## Mg6ZrO8 (Fm-3m)
GGA-PBEsol results
Hill shear modulus: 93.03 GPa
VRH Young's modulus: 226.1 GPa
elastic stiffness constant C11: 221.7 GPa
elastic stiffness constant C12: 87.70 GPa
elastic stiffness constant C44: 115.9 GPa

## HfSnS2Se2 (P-3m1)
PET-MAD-S 1.6+D3(BJ) (machine-learned potential) results
Hill shear modulus: 25.36 GPa
VRH Young's modulus: 63.10 GPa
elastic stiffness constant C11: 123.3 GPa
elastic stiffness constant C12: 34.25 GPa
elastic stiffness constant C13: 10.81 GPa
elastic stiffness constant C33: 52.35 GPa

## Ba2CdWO6 (I4/m)
r²SCAN results
Hill shear modulus: 45.95 GPa
VRH Young's modulus: 123.7 GPa
elastic stiffness constant C11: 206.6 GPa
elastic stiffness constant C12: 87.86 GPa
elastic stiffness constant C13: 99.28 GPa

## Sc2InGaN4 (Cmmm)
GGA-PBEsol results
Hill shear modulus: 127.3 GPa
VRH Young's modulus: 314.1 GPa
Poisson's ratio from the Hill-averaged bulk and shear moduli: 0.233
polycrystalline longitudinal sound velocity: 7.723 km/s
vt (polycrystal): 4.556 km/s

## NbMo3 (P42/mmc)
PET-MAD-S 1.6 (machine-learned potential) results
Hill shear modulus: 73.84 GPa
VRH Young's modulus: 196.9 GPa
elastic stiffness constant C11: 334.4 GPa
elastic stiffness constant C12: 111.4 GPa
elastic stiffness constant C13: 136.2 GPa
elastic stiffness constant C33: 339.3 GPa

## Zr4TiGa (P4/mmm)
MACE-MPA-0 (machine-learned potential) results
remark: doubtful: it relaxed to a cell whose proportions differ from the given one's by over 8%
Hill shear modulus: 25.56 GPa
VRH Young's modulus: 70.85 GPa
elastic stiffness constant C11: 134.3 GPa
elastic stiffness constant C12: 72.70 GPa
elastic stiffness constant C13: 102.0 GPa
elastic stiffness constant C33: 114.1 GPa

## YRu6P4 (P-6m2)
PET-OMAD-S (machine-learned potential) results
Hill shear modulus: 101.4 GPa
VRH Young's modulus: 266.1 GPa
elastic stiffness constant C11: 397.6 GPa
elastic stiffness constant C12: 146.8 GPa
elastic stiffness constant C13: 178.9 GPa
elastic stiffness constant C33: 321.8 GPa

## IrPt (P4/nmm)
PET-OMAD-S (machine-learned potential) results
Hill shear modulus: 132.2 GPa
VRH Young's modulus: 346.4 GPa
elastic stiffness constant C11: 533.9 GPa
elastic stiffness constant C12: 170.6 GPa
elastic stiffness constant C13: 227.8 GPa
elastic stiffness constant C33: 427.9 GPa

## calcium fluoride (Pnma)
GGA-PBEsol results
Hill shear modulus: 32.28 GPa
VRH Young's modulus: 85.11 GPa
E − E_fluorite: 41.68 meV atom⁻¹
Poisson's ratio from the Hill-averaged bulk and shear moduli: 0.319
polycrystalline longitudinal sound velocity: 5.844 km/s
experimental value: CaF2 (Fm-3m): shear modulus 42 GPa (polycrystal), Young's modulus 96 GPa, Poisson's ratio 0.28 (single crystal, typical value); CaF2 (fluorite, Fm-3m): longitudinal speed of sound 6.68 km/s

## Zr6AgP2 (P-62m)
PET-OMat-S (machine-learned potential) results
Hill shear modulus: 46.40 GPa
VRH Young's modulus: 123.6 GPa
elastic stiffness constant C11: 186.7 GPa
elastic stiffness constant C12: 96.50 GPa
elastic stiffness constant C13: 98.39 GPa
elastic stiffness constant C33: 149.9 GPa

## TaNbW2 (Fm-3m)
SevenNet-0 (machine-learned potential) results
Hill shear modulus: 29.72 GPa
VRH Young's modulus: 85.80 GPa
elastic stiffness constant C11: 309.8 GPa
elastic stiffness constant C12: 224.8 GPa
elastic stiffness constant C44: 23.32 GPa
Poisson's ratio from the Hill-averaged bulk and shear moduli: 0.444

## Mo3Pb (Pm-3n)
PET-OMat-S (machine-learned potential) results
Hill shear modulus: 83.38 GPa
VRH Young's modulus: 218.1 GPa
elastic stiffness constant C11: 323.2 GPa
elastic stiffness constant C12: 122.0 GPa
elastic stiffness constant C44: 73.53 GPa
Poisson's ratio from the Hill-averaged bulk and shear moduli: 0.308

## V6IrNi (Pm-3)
MACE-MPA-0 (machine-learned potential) results
Hill shear modulus: 90.03 GPa
VRH Young's modulus: 233.0 GPa
elastic stiffness constant C11: 323.1 GPa
elastic stiffness constant C12: 121.5 GPa
elastic stiffness constant C44: 83.47 GPa
Poisson's ratio from the Hill-averaged bulk and shear moduli: 0.294

## NiAs-type barium oxide
GGA-PBEsol results
Hill shear modulus: 30.09 GPa
VRH Young's modulus: 79.81 GPa
elastic stiffness constant C11: 115.4 GPa
elastic stiffness constant C12: 67.42 GPa
elastic stiffness constant C13: 38.15 GPa
experimental value: BaO (rock salt, Fm-3m): shear modulus 36.7 GPa (280 K, adiabatic, Hill average of single-crystal constants, ultrasonic pulse)

## Ir4PdAuZn6 (I4/mmm)
PET-MAD-S 1.6 (machine-learned potential) results
Hill shear modulus: 68.67 GPa
VRH Young's modulus: 182.0 GPa
highest Gamma-point phonon wavenumber of the calculated cell: 230.3 cm⁻¹
Poisson's ratio from the Hill-averaged bulk and shear moduli: 0.325
polycrystalline longitudinal sound velocity: 4.263 km/s
vt (polycrystal): 2.170 km/s

## Nb3VC2N2 (R-3m)
PET-OMat-S (machine-learned potential) results
Hill shear modulus: 145.1 GPa
VRH Young's modulus: 372.2 GPa
elastic stiffness constant C11: 470.7 GPa
elastic stiffness constant C12: 185.4 GPa
elastic stiffness constant C13: 207.6 GPa
elastic stiffness constant C33: 427.1 GPa

## CdZn4S2Te3 (Cm)
PET-OMAD-S+D3(BJ) (machine-learned potential) results
Hill shear modulus: 23.18 GPa
VRH Young's modulus: 61.61 GPa
Poisson's ratio from the Hill-averaged bulk and shear moduli: 0.329
polycrystalline longitudinal sound velocity: 4.032 km/s
vt (polycrystal): 2.036 km/s
Debye temperature ΘD from the average sound velocity: 234.4 K

## In6P5N (C222)
GGA-PBEsol results
Hill shear modulus: 32.96 GPa
VRH Young's modulus: 86.05 GPa
Poisson's ratio from the Hill-averaged bulk and shear moduli: 0.305
empirically estimated Vickers hardness: 4.976 GPa
polycrystalline longitudinal sound velocity: 4.820 km/s
vt (polycrystal): 2.551 km/s

## Sr2Ca4TeSe4S (C2)
PET-MAD-S 1.6 (machine-learned potential) results
Hill shear modulus: 31.60 GPa
VRH Young's modulus: 77.66 GPa
highest Gamma-point phonon wavenumber of the calculated cell: 230.6 cm⁻¹
mixing enthalpy with respect to C2 Sr2Ca4TeSe5 and C2 Sr2Ca4TeS5: 2.008 meV atom⁻¹
Poisson's ratio from the Hill-averaged bulk and shear moduli: 0.229
polycrystalline longitudinal sound velocity: 4.750 km/s

## LaAl2GaN4 (Pmm2)
PET-MAD-S 1.6 (machine-learned potential) results
Hill shear modulus: 63.82 GPa
VRH Young's modulus: 169.0 GPa
Poisson's ratio from the Hill-averaged bulk and shear moduli: 0.324
polycrystalline longitudinal sound velocity: 6.885 km/s
vt (polycrystal): 3.514 km/s
Debye temperature ΘD from the average sound velocity: 501.1 K

## KRbNa2Se2 (P4mm)
GGA-PBEsol results
Hill shear modulus: 11.34 GPa
VRH Young's modulus: 28.92 GPa
elastic stiffness constant C11: 40.22 GPa
elastic stiffness constant C12: 6.69 GPa
elastic stiffness constant C13: 16.29 GPa

## MgTi5Al2 (Cmmm)
MACE-MPA-0 (machine-learned potential) results
Hill shear modulus: 43.85 GPa
VRH Young's modulus: 115.2 GPa
highest Gamma-point phonon wavenumber of the calculated cell: 281.6 cm⁻¹
mixing enthalpy with respect to I4/mmm Ti3Al and I4/mmm Mg3Al: 38.08 meV atom⁻¹
Poisson's ratio from the Hill-averaged bulk and shear moduli: 0.313
polycrystalline longitudinal sound velocity: 6.478 km/s

## CsNa2Sb (R3m)
MACE-MPA-0 (machine-learned potential) results
Hill shear modulus: 7.39 GPa
VRH Young's modulus: 18.05 GPa
elastic stiffness constant C11: 33.46 GPa
elastic stiffness constant C12: 10.02 GPa
elastic stiffness constant C13: -0.46 GPa
elastic stiffness constant C33: 19.46 GPa

## ScPtCo4 (F-43m)
SevenNet-l3i5 (machine-learned potential) results
Hill shear modulus: 61.26 GPa
VRH Young's modulus: 164.0 GPa
elastic stiffness constant C11: 252.2 GPa
elastic stiffness constant C12: 127.4 GPa
elastic stiffness constant C44: 60.50 GPa
Poisson's ratio from the Hill-averaged bulk and shear moduli: 0.338

## InAlO3 (P21/m)
GGA-PBEsol results
Hill shear modulus: 63.22 GPa
VRH Young's modulus: 164.9 GPa
Poisson's ratio from the Hill-averaged bulk and shear moduli: 0.304
polycrystalline longitudinal sound velocity: 6.697 km/s
vt (polycrystal): 3.550 km/s

## InAlBAs3 (Pmn21)
PET-OMAD-S (machine-learned potential) results
Hill shear modulus: 39.60 GPa
VRH Young's modulus: 100.8 GPa
Poisson's ratio from the Hill-averaged bulk and shear moduli: 0.272
empirically estimated Vickers hardness: 5.979 GPa
polycrystalline longitudinal sound velocity: 5.026 km/s
vt (polycrystal): 2.812 km/s

## Ca2AuZn6 (P-3m1)
SevenNet-l3i5 (machine-learned potential) results
Hill shear modulus: 11.45 GPa
VRH Young's modulus: 32.24 GPa
elastic stiffness constant C11: 69.31 GPa
elastic stiffness constant C12: 45.56 GPa
elastic stiffness constant C13: 54.89 GPa
elastic stiffness constant C33: 77.47 GPa

## Cu2CoSiSe2Te2 (C2)
PET-OMat-S (machine-learned potential) results
remark: not the ground state
Hill shear modulus: 20.48 GPa
VRH Young's modulus: 54.82 GPa
Poisson's ratio from the Hill-averaged bulk and shear moduli: 0.338
polycrystalline longitudinal sound velocity: 3.906 km/s
vt (polycrystal): 1.931 km/s
Debye temperature ΘD from the average sound velocity: 224.6 K

## In2Al4Sb3As3 (P3m1)
GGA-PBEsol results
Hill shear modulus: 25.21 GPa
VRH Young's modulus: 65.54 GPa
elastic stiffness constant C11: 87.75 GPa
elastic stiffness constant C12: 40.35 GPa
elastic stiffness constant C13: 31.26 GPa
elastic stiffness constant C33: 111.3 GPa

## TiAl3N4 (Pm-3m)
PET-OMAD-S (machine-learned potential) results
Hill shear modulus: 224.0 GPa
VRH Young's modulus: 521.0 GPa
highest Gamma-point phonon wavenumber of the calculated cell: 694.4 cm⁻¹
mixing enthalpy with respect to Fm-3m AlN and Fm-3m TiN: 141.4 meV atom⁻¹
Poisson's ratio from the Hill-averaged bulk and shear moduli: 0.163
polycrystalline longitudinal sound velocity: 11.17 km/s

## Ag2AlGaO4 (P-3m1), 1 + 1 superlattice
GGA-PBEsol results
Hill shear modulus: 55.73 GPa
VRH Young's modulus: 150.1 GPa
highest Gamma-point phonon wavenumber of the calculated cell: 722.1 cm⁻¹
Poisson's ratio from the Hill-averaged bulk and shear moduli: 0.347

## Cs4KNaAt6 (C2/m)
GGA-PBEsol results
Hill shear modulus: 4.41 GPa
VRH Young's modulus: 11.55 GPa
highest Gamma-point phonon wavenumber of the calculated cell: 111.9 cm⁻¹
mixing enthalpy with respect to P-3m1 Cs2KAt3 and P-3m1 Cs2NaAt3: 1.769 meV atom⁻¹
Poisson's ratio from the Hill-averaged bulk and shear moduli: 0.310
polycrystalline longitudinal sound velocity: 1.811 km/s